the third intermediate in the aqueous cleavage of the Ge-Ge bond of Ge(OH)-Ge at a corner of a ten-atom cage cut from germanium and capped with H, as on a (111) face (a cluster model of germanium) by HF2⁻ (3 further explicit waters, etchant at 1 mol/L, associative path; at this point: with the bond broken and a new group on the center) was studied in ωB97M-V/SMD//B3LYP-D4, where its Ge-Ge Wiberg bond order (bond to the leaving group) equals 0.06, its intrinsic atomic orbital charge on the central Ge equals 0.89 e, its intrinsic atomic orbital charge on the leaving Ge equals -0.30 e and its Ge-F Wiberg bond order (new bond) equals 0.55.